Relaxed structures from a DFT study of these cases:
- an S vacancy with added F near the interface of amorphous SiO2 on monolayer MoS2
- an S vacancy near the interface of amorphous SiO2 on monolayer MoS2

They can include metastable forms and reference structures, such as a clean host or a free molecule. Learned potentials proposed many of the starting structures, and made any amorphous part.

A periodic cell (FH8Mo16O86S31Si41, net moment 1 μB), relaxed in r2SCAN+rVV10:
183
Lattice="12.6898 0 0 0 10.9897 0 0 0 22.2049" pbc="T T T"
S 5.482 2.732 1.412
S 3.845 10.903 1.42
S 0.65 0.002 1.504
S 2.261 2.721 1.474
S 8.616 2.717 1.477
S 11.778 2.709 1.479
S 0.687 5.489 1.49
S 3.803 5.465 1.495
S 7.008 5.463 1.486
S 10.193 5.477 1.503
S 2.257 8.214 1.543
S 5.421 8.186 1.494
S 8.6 8.218 1.504
S 11.769 8.226 1.514
S 7.016 10.945 1.484
S 10.184 10.955 1.501
Mo 3.907 1.768 2.891
Mo 0.67 1.839 3.035
Mo 7.019 1.806 3.02
Mo 10.185 1.808 3.049
Mo 2.228 4.539 3.044
Mo 5.411 4.538 3.028
Mo 8.597 4.543 3.038
Mo 11.786 4.555 3.035
Mo 7.016 7.285 3.048
Mo 5.415 10.035 3.029
Mo 0.659 7.304 3.076
Mo 3.837 7.282 3.069
Mo 10.184 7.307 3.066
Mo 8.591 10.04 3.055
Mo 2.253 10.076 3.051
Mo 11.772 10.059 3.067
F 2.013 2.86 4.35
S 0.683 0.025 4.61
S 3.831 0.048 4.555
S 5.373 2.697 4.553
S 8.588 2.717 4.6
S 11.782 2.739 4.58
S 3.821 5.418 4.602
S 7 5.445 4.595
S 0.668 5.458 4.614
S 10.185 5.456 4.598
S 2.256 8.237 4.62
S 5.429 8.206 4.595
S 8.588 8.208 4.618
S 11.765 8.227 4.63
S 6.991 10.968 4.59
S 10.166 10.964 4.606
H 11.908 0.878 6.597
H 4.819 8.876 6.822
O 11.287 1.212 7.254
O 4.678 9.711 7.278
O 11.125 6.504 7.633
H 10.236 9.882 7.633
O 10.997 3.89 7.653
H 10.701 7.368 7.756
O 9.791 9.045 7.813
O 0.713 2.716 7.923
O 7.253 9.845 8.02
Si 11.773 2.541 8.065
Si 5.706 10.108 8.458
Si 10.864 5.232 8.581
O 5.398 0.662 8.807
Si 8.468 9.073 8.77
O 3.166 2.102 8.893
O 8.116 7.535 9.072
Si 1.611 2.311 9.229
O 9.367 5.243 9.223
O 5.544 3.166 9.456
O 6.65 5.434 9.482
Si 4.629 1.852 9.565
O 11.441 2.24 9.637
O 12.019 5.091 9.717
O 0.965 0.896 9.77
Si 8.096 6.088 9.774
O 5.512 9.195 9.774
O 8.771 9.81 10.167
Si 5.574 4.543 10.297
O 4.098 5.183 10.261
O 1.361 3.452 10.368
O 1.668 6.048 10.418
O 11.225 10.733 10.426
Si 12.18 1.051 10.46
Si 0.601 4.858 10.675
O 3.643 7.685 10.772
Si 4.552 8.959 11.039
O 9.151 1.231 11.147
Si 3.138 6.2 11.057
Si 9.736 10.7 11.08
O 4.464 1.619 11.158
O 3.547 10.209 11.25
O 8.165 6.077 11.393
O 5.903 4.388 11.885
O 12.472 1.458 12.001
O 10.606 6.005 11.967
Si 3.797 0.541 12.158
O 9.202 3.672 12.181
O 0.206 4.979 12.262
Si 9.201 5.298 12.35
O 5.514 8.788 12.337
O 7.024 2.162 12.407
Si 8.647 2.161 12.38
O 0.815 10.073 12.512
O 9.771 10.103 12.59
O 2.402 1.158 12.681
O 3.115 5.925 12.665
O 12.602 7.609 12.717
Si 0.878 0.667 12.893
Si 11.936 6.145 12.875
Si 6.105 3.317 13.077
O 4.798 0.09 13.352
Si 0.751 8.766 13.459
Si 5.82 9.829 13.548
O 7.336 10.358 13.533
O 9.102 1.36 13.736
O 4.711 2.8 13.735
O 2.264 8.21 13.711
Si 8.885 10.729 13.815
O 8.924 5.62 13.898
Si 2.808 6.714 14.046
O 6.946 3.912 14.34
O 0.461 0.874 14.43
O 11.462 6.03 14.423
O 1.636 6.001 14.938
O 4.188 6.799 14.905
O 5.576 9.07 14.94
O 0.096 9.27 14.871
Si 9.961 6.072 15.048
O 9.375 10.123 15.211
Si 4.13 2.863 15.257
O 2.867 3.838 15.272
O 9.374 7.502 15.518
Si 0.333 10.721 15.571
O 3.662 1.407 15.771
Si 4.861 7.935 15.838
Si 6.834 3.695 15.947
Si 1.85 4.819 16.034
O 5.263 3.469 16.249
O 10.003 5.02 16.272
Si 9.258 8.919 16.279
O 7.659 2.37 16.42
O 1.719 10.691 16.39
O 11.842 0.198 16.529
O 0.559 3.938 16.515
O 3.703 8.655 16.711
O 7.457 4.935 16.795
O 5.974 7.367 16.887
Si 2.742 0.816 16.962
O 7.868 9.125 17.105
O 10.525 8.944 17.263
O 2.479 5.459 17.395
Si 8.941 4.923 17.489
O 9.675 1.103 17.608
O 1.921 2.001 17.685
Si 8.442 2.11 17.82
Si 11.231 0.82 17.878
Si 0.675 3.022 17.877
O 3.662 0.027 18.023
Si 6.695 8.375 17.962
Si 3.88 9.418 18.134
O 12.029 2.187 18.235
O 9.075 3.537 18.306
O 9.272 6.167 18.442
O 5.446 9.236 18.576
O 12.683 8.479 18.675
Si 11.177 9.082 18.727
O 7.363 1.519 18.865
Si 2.145 5.248 18.978
O 1.045 4.04 19.084
O 2.734 8.814 19.108
O 11.31 10.681 19.055
O 7.456 7.783 19.262
O 1.496 6.57 19.636
Si 8.928 7.207 19.632
Si 1.312 8.175 19.58
H 7.653 1.145 19.698
O 3.541 4.873 19.7
O 10.143 8.305 19.725
H 3.609 4.946 20.654
O 0.912 8.793 21.021
O 8.749 6.472 21.055
H 9.532 6.151 21.513
H 1.586 8.777 21.71

A periodic cell (FH8Mo16O86S31Si41, charge -1), relaxed in r2SCAN+rVV10:
183
Lattice="12.6898 0 0 0 10.9897 0 0 0 22.2049" pbc="T T T"
S 2.279 2.739 1.446
S 8.598 2.737 1.448
S 11.738 2.747 1.369
S 0.675 10.903 1.38
S 3.868 0.035 1.492
S 5.427 2.724 1.484
S 0.744 5.465 1.486
S 3.842 5.473 1.489
S 7.024 5.489 1.472
S 10.214 5.485 1.477
S 2.29 8.212 1.51
S 8.619 8.233 1.487
S 11.799 8.178 1.476
S 5.448 8.253 1.497
S 7.019 10.979 1.486
S 10.189 10.951 1.452
Mo 0.641 1.778 2.816
Mo 7.043 1.825 3.032
Mo 10.201 1.822 2.977
Mo 11.81 4.542 2.993
Mo 5.452 4.569 3.032
Mo 8.618 4.561 3.016
Mo 3.872 7.315 3.047
Mo 7.041 7.313 3.037
Mo 10.211 7.309 3.041
Mo 11.801 10.033 2.987
Mo 2.26 10.078 3.009
Mo 8.608 10.057 3.034
Mo 3.829 1.875 3.05
Mo 2.304 4.513 3.055
Mo 0.702 7.286 3.052
Mo 5.436 10.095 3.056
S 0.7 0.071 4.517
S 11.891 2.7 4.494
F 2.675 2.965 4.492
S 10.225 10.973 4.535
S 3.803 0.043 4.588
S 7.035 0.004 4.603
S 5.456 2.741 4.586
S 8.651 2.735 4.574
S 0.697 5.415 4.596
S 3.868 5.479 4.592
S 7.045 5.475 4.589
S 10.226 5.455 4.564
S 2.277 8.249 4.59
S 5.456 8.24 4.585
S 8.624 8.225 4.598
S 11.807 8.23 4.59
H 11.078 1.218 6.36
H 4.922 8.987 6.659
O 11.103 1.243 7.325
O 4.667 9.666 7.298
H 10.21 9.86 7.57
O 10.996 3.931 7.672
O 11.144 6.555 7.682
H 10.681 7.405 7.744
O 9.779 9.034 7.823
O 0.663 2.684 7.917
O 7.245 9.859 8.034
Si 11.717 2.546 8.063
Si 5.691 10.097 8.455
Si 10.867 5.269 8.593
O 5.366 0.647 8.821
Si 8.457 9.079 8.772
O 3.146 2.111 8.883
O 8.087 7.547 9.093
Si 1.584 2.304 9.206
O 9.369 5.269 9.242
O 5.535 3.151 9.472
O 6.65 5.421 9.501
Si 4.601 1.846 9.56
O 11.443 2.237 9.653
O 12.012 5.113 9.741
O 0.969 0.89 9.786
Si 8.088 6.097 9.784
O 5.509 9.201 9.79
O 8.768 9.809 10.176
Si 5.575 4.527 10.31
O 4.098 5.164 10.291
O 1.35 3.451 10.35
O 1.671 6.045 10.442
O 11.23 10.727 10.44
Si 12.182 1.048 10.464
Si 0.599 4.854 10.676
O 3.659 7.667 10.805
Si 3.14 6.186 11.08
Si 4.558 8.952 11.053
Si 9.738 10.696 11.082
O 9.154 1.228 11.155
O 4.429 1.614 11.158
O 3.538 10.188 11.277
O 8.157 6.084 11.407
O 5.913 4.372 11.901
O 12.472 1.447 12.012
O 10.601 5.996 11.979
Si 3.789 0.532 12.165
O 9.187 3.67 12.191
O 0.205 4.963 12.269
O 5.524 8.786 12.35
O 7.022 2.141 12.418
Si 8.647 2.153 12.387
Si 9.191 5.298 12.356
O 0.811 10.057 12.528
O 9.771 10.099 12.595
O 2.398 1.138 12.713
O 3.108 5.908 12.689
O 12.601 7.593 12.729
Si 0.871 0.652 12.905
Si 11.934 6.127 12.88
Si 6.11 3.299 13.089
O 4.808 0.094 13.352
Si 0.747 8.75 13.474
Si 5.823 9.83 13.558
O 7.342 10.354 13.558
O 9.107 1.357 13.745
O 4.713 2.79 13.747
O 2.257 8.194 13.735
Si 8.894 10.724 13.823
O 8.917 5.619 13.906
Si 2.811 6.7 14.069
O 0.443 0.857 14.44
O 6.956 3.88 14.357
O 11.463 6.011 14.429
O 4.201 6.79 14.91
O 0.085 9.254 14.883
O 1.652 5.988 14.979
O 5.567 9.075 14.95
Si 9.961 6.063 15.053
O 9.394 10.116 15.215
Si 4.135 2.842 15.27
O 2.873 3.817 15.29
O 9.387 7.497 15.526
Si 0.329 10.705 15.583
O 3.669 1.385 15.78
Si 4.87 7.927 15.847
Si 6.844 3.665 15.965
Si 1.869 4.8 16.068
O 5.271 3.439 16.263
O 10 5.003 16.268
Si 9.267 8.915 16.288
O 7.67 2.342 16.444
O 1.725 10.669 16.383
O 0.572 3.927 16.544
O 11.849 0.186 16.551
O 3.706 8.63 16.723
O 7.46 4.908 16.809
O 5.991 7.359 16.884
Si 2.746 0.789 16.968
O 7.869 9.127 17.095
O 10.525 8.939 17.279
O 2.515 5.418 17.428
Si 8.949 4.913 17.497
O 9.683 1.09 17.632
O 1.923 1.973 17.69
Si 8.455 2.101 17.849
Si 11.239 0.802 17.904
Si 0.686 3.001 17.902
O 3.663 0.001 18.027
Si 6.709 8.368 17.966
Si 3.884 9.392 18.15
O 12.036 2.171 18.255
O 9.096 3.53 18.317
O 9.282 6.166 18.429
O 5.454 9.218 18.578
O 0.01 8.465 18.653
Si 11.193 9.062 18.742
O 7.374 1.528 18.899
Si 2.162 5.22 19.015
O 1.066 4.008 19.111
O 2.74 8.786 19.116
O 11.324 10.66 19.074
O 7.48 7.776 19.254
O 1.489 6.546 19.63
Si 8.946 7.187 19.643
Si 1.312 8.153 19.588
O 10.166 8.277 19.736
H 7.614 1.372 19.814
O 3.55 4.862 19.754
H 3.593 4.87 20.714
O 8.745 6.425 21.037
O 0.883 8.773 21.007
H 9.494 6.175 21.593
H 1.485 8.695 21.76

A periodic cell (FH8Mo16O86S31Si41, charge -2, net moment 1 μB), relaxed in r2SCAN+rVV10:
183
Lattice="12.6898 0 0 0 10.9897 0 0 0 22.2049" pbc="T T T"
S 2.474 3.83 1.122
S 0.897 1.028 1.159
S 10.411 1.082 1.241
S 11.957 3.86 1.163
S 7.245 1.099 1.272
S 4.098 1.187 1.303
S 5.624 3.827 1.311
S 8.81 3.851 1.264
S 0.996 6.548 1.308
S 4.045 6.557 1.308
S 7.226 6.59 1.304
S 10.446 6.59 1.298
S 2.512 9.329 1.284
S 5.669 9.339 1.283
S 8.84 9.318 1.282
S 12.019 9.294 1.26
Mo 0.884 2.905 2.599
Mo 2.483 0.206 2.787
Mo 5.677 0.191 2.835
Mo 8.833 0.174 2.816
Mo 12.023 0.159 2.774
Mo 7.267 2.917 2.836
Mo 10.427 2.939 2.777
Mo 3.94 3.064 2.848
Mo 12.042 5.637 2.802
Mo 8.837 5.672 2.839
Mo 0.921 8.417 2.835
Mo 4.077 8.43 2.835
Mo 7.256 8.411 2.848
Mo 10.444 8.418 2.837
Mo 2.541 5.485 2.851
Mo 5.664 5.672 2.857
S 10.448 1.104 4.31
S 0.929 1.184 4.295
S 12.115 3.799 4.303
S 7.258 1.096 4.39
S 4.031 1.175 4.365
S 5.661 3.84 4.402
S 8.868 3.837 4.383
S 0.958 6.511 4.375
S 4.074 6.582 4.405
S 7.256 6.58 4.412
S 10.465 6.565 4.375
S 5.667 9.344 4.372
S 8.855 9.337 4.386
S 12.035 9.347 4.386
S 2.489 9.371 4.368
F 2.88 4.064 4.469
H 4.725 9.534 6.238
H 10.957 1.127 6.378
H 9.182 8.776 6.638
O 4.376 9.735 7.122
O 11.126 1.088 7.335
O 9.291 8.369 7.514
H 10.516 7.038 7.699
O 10.975 3.73 7.833
O 11.186 6.414 8.023
O 6.903 9.38 8.014
O 0.653 2.47 8.064
Si 11.7 2.33 8.164
Si 5.362 9.738 8.374
Si 8.182 8.642 8.665
Si 10.853 5.048 8.778
O 3.116 1.776 9.035
O 5.284 0.194 9.106
Si 1.553 2.007 9.332
O 7.811 7.227 9.343
O 9.332 5.05 9.385
O 4.877 8.615 9.441
O 11.413 1.953 9.748
O 5.51 2.719 9.694
O 6.615 4.965 9.686
Si 4.534 1.447 9.756
O 0.921 0.582 9.865
O 12.006 4.833 9.911
O 8.765 9.547 9.861
Si 7.993 5.759 9.953
O 11.165 10.415 10.44
Si 12.124 0.721 10.521
O 1.334 3.126 10.51
Si 5.549 4.097 10.525
O 4.077 4.752 10.526
O 1.682 5.718 10.643
Si 0.589 4.531 10.831
Si 9.624 10.339 10.937
Si 4.462 8.594 10.98
O 9.004 0.851 11.109
O 3.749 7.217 11.317
O 3.42 9.786 11.334
O 4.319 1.227 11.351
Si 3.129 5.752 11.353
O 8.073 5.724 11.576
O 5.784 8.776 11.921
O 12.401 1.027 12.098
O 5.891 3.936 12.119
O 10.519 5.538 12.121
O 9.069 3.25 12.231
Si 3.685 0.083 12.287
Si 8.575 1.717 12.41
O 0.168 4.591 12.418
O 9.562 9.631 12.41
Si 9.094 4.866 12.47
O 6.956 1.674 12.575
O 0.707 9.614 12.669
O 2.305 0.681 12.855
O 2.973 5.366 12.93
O 12.427 7.194 12.928
Si 0.769 0.217 13.01
Si 11.839 5.692 13.031
Si 6.055 2.822 13.281
Si 5.854 9.424 13.411
O 4.703 10.576 13.459
Si 0.629 8.325 13.642
O 9.172 0.89 13.698
O 7.301 10.032 13.71
Si 8.895 10.265 13.758
O 4.641 2.333 13.922
O 2.115 7.706 13.895
O 8.815 5.127 14.028
Si 2.659 6.218 14.271
O 0.35 0.456 14.542
O 5.596 8.282 14.508
O 6.905 3.344 14.571
O 11.374 5.488 14.569
O 12.684 8.873 15.047
O 4.035 6.296 15.129
O 9.501 9.567 15.07
O 1.497 5.549 15.202
Si 9.87 5.537 15.176
Si 4.027 2.406 15.432
O 2.797 3.422 15.453
O 9.346 6.986 15.651
Si 4.894 7.521 15.736
Si 0.191 10.346 15.716
O 3.491 0.967 15.923
Si 6.751 3.153 16.177
Si 1.773 4.358 16.273
O 9.874 4.432 16.349
Si 9.29 8.482 16.257
O 5.171 2.947 16.447
O 3.899 8.549 16.495
O 1.531 10.319 16.611
O 11.664 10.881 16.595
O 7.565 1.84 16.7
O 0.478 3.475 16.729
O 6.007 7.017 16.813
O 7.356 4.417 16.999
O 7.869 8.801 16.993
Si 2.609 0.404 17.16
O 10.523 8.548 17.276
Si 8.873 4.423 17.623
O 2.427 4.953 17.634
O 9.567 0.608 17.916
O 1.85 1.595 17.934
Si 6.737 8.022 17.892
Si 11.152 0.38 18.044
Si 8.356 1.646 18.115
Si 0.577 2.592 18.116
Si 3.93 9.018 18.055
O 3.567 10.59 18.171
O 11.932 1.746 18.431
O 9.279 5.725 18.442
O 9.028 3.082 18.505
O 5.488 8.864 18.523
O 0.028 7.963 18.599
Si 11.232 8.6 18.731
O 2.805 8.156 18.829
O 11.393 10.178 19.117
O 7.282 1.133 19.197
Si 2.067 4.782 19.228
O 7.529 7.42 19.155
O 0.903 3.628 19.31
Si 1.376 7.747 19.513
Si 8.953 6.781 19.622
O 10.203 7.829 19.724
O 1.464 6.159 19.805
O 3.42 4.341 19.976
H 7.474 1.116 20.137
O 1.078 8.656 20.794
H 3.384 4.204 20.933
O 8.745 6.003 20.992
H 1.708 8.791 21.52
H 9.38 6.134 21.716

A periodic cell (FH8Mo16O86S31Si41, charge -1), relaxed in r2SCAN+rVV10:
183
Lattice="12.6898 0 0 0 10.9897 0 0 0 22.2049" pbc="T T T"
S 0.973 1.257 1.205
S 12.031 4.093 1.212
S 7.311 1.344 1.32
S 10.486 1.319 1.28
S 4.166 1.387 1.336
S 2.58 4.083 1.303
S 5.718 4.075 1.347
S 8.887 4.082 1.309
S 1.041 6.785 1.341
S 4.139 6.816 1.348
S 7.303 6.835 1.343
S 10.512 6.819 1.328
S 12.098 9.522 1.298
S 2.585 9.554 1.324
S 5.744 9.596 1.332
S 8.912 9.562 1.312
Mo 0.93 3.116 2.658
Mo 2.553 0.429 2.836
Mo 12.1 0.386 2.81
Mo 10.498 3.176 2.822
Mo 12.107 5.874 2.849
Mo 5.735 0.447 2.891
Mo 8.905 0.413 2.853
Mo 4.124 3.213 2.91
Mo 7.338 3.17 2.885
Mo 2.602 5.858 2.915
Mo 5.742 5.916 2.901
Mo 8.909 5.908 2.877
Mo 0.996 8.626 2.877
Mo 4.168 8.668 2.888
Mo 7.332 8.662 2.883
Mo 10.512 8.652 2.867
S 10.521 1.335 4.343
S 0.993 1.406 4.348
F 2.966 4.31 4.348
S 7.339 1.339 4.437
S 4.1 1.364 4.438
S 12.181 4.031 4.356
S 5.75 4.079 4.445
S 8.947 4.079 4.43
S 0.99 6.767 4.442
S 10.526 6.807 4.412
S 2.558 9.595 4.412
S 5.761 9.598 4.425
S 8.931 9.58 4.424
S 12.105 9.575 4.416
S 4.16 6.842 4.454
S 7.337 6.831 4.451
H 10.916 1.039 6.407
H 4.157 8.792 6.633
H 9.308 8.854 6.751
O 4.334 9.617 7.094
O 11.081 0.952 7.359
O 9.288 8.295 7.539
H 10.478 6.94 7.701
O 10.918 3.597 7.816
O 11.138 6.258 7.912
O 6.879 9.282 7.971
O 0.601 2.356 8.053
Si 11.652 2.21 8.181
Si 5.34 9.637 8.348
Si 10.81 4.933 8.744
Si 8.151 8.565 8.67
O 5.239 0.132 8.971
O 3.066 1.681 9.008
Si 1.506 1.906 9.327
O 7.795 7.138 9.321
O 9.296 4.96 9.36
O 4.901 8.523 9.437
O 5.469 2.641 9.625
Si 4.503 1.361 9.695
O 6.577 4.888 9.652
O 11.372 1.854 9.762
O 0.877 0.48 9.859
O 11.968 4.737 9.872
Si 7.96 5.668 9.938
O 8.687 9.489 9.869
O 11.118 10.314 10.428
Si 12.084 0.615 10.528
O 1.289 3.033 10.492
Si 5.507 4.009 10.477
O 4.032 4.657 10.474
O 1.641 5.623 10.615
Si 0.545 4.441 10.809
Si 9.579 10.261 10.94
Si 4.447 8.493 10.971
O 8.984 0.782 11.107
O 4.339 1.109 11.287
Si 3.093 5.656 11.317
O 3.716 7.119 11.264
O 3.405 9.69 11.294
O 8.038 5.629 11.557
O 5.754 8.667 11.93
O 12.364 0.925 12.1
O 5.844 3.843 12.068
O 10.487 5.481 12.104
O 9.058 3.177 12.229
Si 3.67 10.985 12.239
Si 8.556 1.647 12.409
O 0.124 4.508 12.393
O 9.52 9.551 12.408
Si 9.071 4.793 12.463
O 6.937 1.605 12.565
O 0.708 9.532 12.649
O 2.29 0.619 12.776
O 2.954 5.277 12.897
O 12.418 7.115 12.907
Si 0.767 0.135 12.989
Si 11.811 5.621 13.014
Si 6.021 2.753 13.249
Si 5.822 9.345 13.408
O 4.668 10.495 13.428
Si 0.626 8.242 13.62
O 9.146 0.815 13.696
O 7.265 9.963 13.704
Si 8.859 10.192 13.756
O 4.612 2.251 13.894
O 2.113 7.623 13.863
O 8.795 5.058 14.02
Si 2.647 6.131 14.24
O 0.391 0.373 14.531
O 6.859 3.313 14.53
O 5.563 8.223 14.523
O 11.351 5.42 14.554
O 12.686 8.791 15.027
O 4.02 6.207 15.102
O 9.467 9.495 15.067
O 1.478 5.47 15.168
Si 9.85 5.467 15.168
Si 4.008 2.325 15.408
O 2.78 3.345 15.439
O 9.318 6.911 15.652
Si 4.862 7.433 15.732
Si 0.2 10.261 15.698
O 3.471 0.888 15.903
Si 6.728 3.096 16.134
Si 1.751 4.285 16.243
Si 9.267 8.408 16.249
O 5.155 2.868 16.42
O 9.861 4.373 16.353
O 3.855 8.44 16.506
O 7.559 1.778 16.622
O 1.524 10.228 16.616
O 11.667 10.803 16.567
O 0.461 3.402 16.708
O 5.982 6.936 16.806
O 7.335 4.347 16.977
O 7.854 8.721 17.003
Si 2.597 0.328 17.145
O 10.515 8.472 17.256
Si 8.847 4.34 17.614
O 2.395 4.898 17.607
O 9.554 0.528 17.853
O 1.834 1.519 17.918
Si 6.711 7.94 17.882
Si 11.138 0.309 18.003
Si 8.332 1.554 18.038
Si 0.561 2.518 18.09
Si 3.909 8.944 18.052
O 3.561 10.519 18.159
O 11.914 1.675 18.407
O 8.989 2.984 18.477
O 9.248 5.613 18.485
O 5.466 8.784 18.519
O 0.005 7.9 18.627
Si 11.205 8.538 18.714
O 2.788 8.103 18.861
O 7.242 1.012 19.095
O 11.362 10.117 19.096
Si 2.043 4.718 19.196
O 7.492 7.33 19.152
O 0.892 3.554 19.289
Si 1.357 7.678 19.521
Si 8.923 6.715 19.617
O 10.171 7.767 19.705
O 1.443 6.087 19.807
O 3.404 4.289 19.944
H 7.462 0.923 20.025
O 1.075 8.562 20.837
H 3.404 4.253 20.907
O 8.727 6.013 21.041
H 1.779 8.792 21.455
H 9.417 6.159 21.702

A periodic cell (FH8Mo16O86S31Si41, charge -3), relaxed in r2SCAN+rVV10:
183
Lattice="12.6898 0 0 0 10.9897 0 0 0 22.2049" pbc="T T T"
S 0.85 0.951 1.129
S 2.417 3.752 1.06
S 11.902 3.8 1.134
S 10.364 1.02 1.23
S 11.974 9.228 1.243
S 7.21 1.034 1.272
S 4.069 1.155 1.315
S 5.59 3.761 1.313
S 8.768 3.792 1.258
S 0.996 6.477 1.317
S 4.011 6.495 1.307
S 7.182 6.522 1.307
S 10.408 6.53 1.292
S 2.477 9.268 1.272
S 5.635 9.272 1.272
S 8.799 9.251 1.282
Mo 0.83 2.836 2.55
Mo 2.436 0.149 2.764
Mo 5.645 0.114 2.83
Mo 8.796 0.108 2.815
Mo 11.98 0.094 2.758
Mo 7.242 2.848 2.836
Mo 10.388 2.881 2.764
Mo 3.866 3.074 2.849
Mo 2.554 5.349 2.848
Mo 8.803 5.61 2.837
Mo 12.008 5.566 2.78
Mo 7.215 8.346 2.849
Mo 0.876 8.369 2.822
Mo 4.042 8.382 2.828
Mo 10.408 8.357 2.833
Mo 5.625 5.607 2.864
S 10.415 1.045 4.302
S 0.889 1.132 4.265
S 3.993 1.136 4.338
S 12.092 3.732 4.278
S 0.949 6.442 4.343
S 2.448 9.321 4.349
S 7.22 1.029 4.384
S 5.642 3.769 4.414
S 8.839 3.776 4.38
S 4.039 6.54 4.415
S 7.22 6.514 4.414
S 10.442 6.497 4.366
S 5.623 9.28 4.377
S 8.819 9.269 4.385
S 11.998 9.288 4.381
F 2.87 4.014 4.52
H 4.698 9.565 6.219
H 10.971 1.155 6.344
H 9.141 8.734 6.571
O 4.375 9.775 7.116
O 11.143 1.143 7.307
O 9.284 8.383 7.473
H 10.544 7.061 7.677
O 11.005 3.786 7.837
O 6.905 9.398 8.02
Si 11.722 2.374 8.135
O 0.677 2.514 8.06
O 11.198 6.486 8.107
Si 5.362 9.758 8.357
Si 8.195 8.654 8.634
Si 10.87 5.087 8.795
O 3.14 1.817 9.041
O 5.292 0.206 9.116
Si 1.574 2.043 9.322
O 7.826 7.246 9.338
O 9.344 5.06 9.4
O 4.869 8.634 9.428
O 11.432 1.985 9.726
O 5.542 2.727 9.727
O 6.625 4.987 9.71
Si 4.55 1.463 9.761
O 8.796 9.557 9.83
O 0.943 0.615 9.854
O 12.02 4.866 9.934
Si 8.008 5.783 9.955
O 11.183 10.447 10.425
Si 12.141 0.755 10.498
O 1.351 3.152 10.513
Si 5.571 4.109 10.549
O 4.092 4.747 10.562
O 1.705 5.742 10.663
Si 0.608 4.555 10.84
Si 9.639 10.356 10.91
Si 4.479 8.609 10.969
O 9.007 0.864 11.094
O 3.792 7.222 11.328
O 3.425 9.786 11.345
O 4.322 1.234 11.355
Si 3.151 5.767 11.373
O 8.093 5.754 11.581
O 5.807 8.808 11.901
O 12.417 1.05 12.081
O 5.923 3.954 12.146
O 10.535 5.543 12.133
O 9.072 3.264 12.226
Si 3.693 0.088 12.289
Si 8.586 1.727 12.399
O 0.191 4.609 12.431
O 9.576 9.645 12.384
Si 9.104 4.88 12.47
O 6.968 1.681 12.581
O 0.699 9.628 12.67
O 2.313 0.681 12.863
Si 0.77 0.234 13.002
O 2.986 5.394 12.953
Si 11.852 5.699 13.045
O 12.428 7.207 12.953
Si 6.076 2.83 13.299
Si 5.874 9.439 13.397
O 4.719 10.588 13.459
O 9.194 0.898 13.681
Si 0.63 8.348 13.654
O 7.321 10.045 13.701
Si 8.917 10.272 13.738
O 4.653 2.352 13.931
O 2.118 7.733 13.906
O 8.822 5.133 14.03
Si 2.668 6.248 14.292
O 0.343 0.481 14.531
O 5.62 8.285 14.483
O 6.929 3.327 14.596
O 11.384 5.482 14.58
O 9.526 9.568 15.046
O 4.044 6.33 15.147
O 12.686 8.905 15.055
Si 9.877 5.541 15.181
O 1.51 5.581 15.228
Si 4.032 2.428 15.439
O 2.812 3.458 15.456
O 9.366 6.998 15.647
Si 4.918 7.556 15.733
Si 0.181 10.385 15.717
O 3.481 0.994 15.923
Si 6.759 3.154 16.205
Si 9.316 8.497 16.249
Si 1.791 4.384 16.294
O 9.87 4.437 16.354
O 5.176 2.958 16.458
O 3.936 8.608 16.474
O 1.517 10.362 16.619
O 11.648 10.93 16.582
O 0.493 3.5 16.735
O 7.563 1.847 16.753
O 6.029 7.053 16.81
O 7.357 4.43 17.012
O 7.894 8.827 16.978
Si 2.606 0.436 17.169
O 10.553 8.571 17.261
Si 8.876 4.447 17.636
O 2.45 4.961 17.657
O 1.861 1.632 17.946
Si 6.763 8.059 17.891
O 9.573 0.634 17.955
Si 3.95 9.051 18.047
Si 11.16 0.406 18.051
Si 0.584 2.625 18.13
Si 8.363 1.672 18.169
O 3.572 10.618 18.169
O 11.941 1.773 18.43
O 9.281 5.766 18.421
O 9.037 3.115 18.527
O 5.512 8.907 18.507
O 0.057 7.978 18.579
Si 11.263 8.616 18.722
O 2.829 8.166 18.791
O 11.427 10.194 19.1
O 7.554 7.465 19.154
O 7.3 1.168 19.259
O 0.896 3.665 19.318
Si 2.081 4.801 19.258
Si 1.403 7.777 19.509
Si 8.973 6.807 19.628
O 10.226 7.852 19.707
O 1.49 6.192 19.807
O 3.416 4.336 20.011
H 7.472 1.17 20.206
O 1.112 8.721 20.757
H 3.365 4.18 20.97
O 8.771 5.997 20.97
H 1.679 8.816 21.546
H 9.341 6.151 21.748
